With HSE, we obtain for Ca₃MgTi₄O₁₂ (Pm) a volume of 10.9 Å^3/atom.
With HSEsol, we obtain for the Rh₂In₃ (0001) surface (P-3m1) (thickness t = 10.9 Å) (remark: doubtful) an electron work function of 4.36 eV.